Simulation summary

With PBEsol, we obtain for BaHgIn₃ in No. 119 a heat of formation of -0.42 eV/atom.